Calculated properties

Compound & Method & Distance to the nearest S atom (at the easiest hop's saddle) [Å] & Height above the clean surface's outermost atom (at the easiest hop's saddle) [Å] & Bader charge (at the easiest hop's saddle) [e] & Magnitude of its Hirshfeld spin moment (at the easiest hop's saddle) [μB] \\
\hline
Rh adatom on single-layer 1T-ZrS2 & r2SCAN+rVV10 & 2.27 & 0.27 & 0.01 & 0.69 \\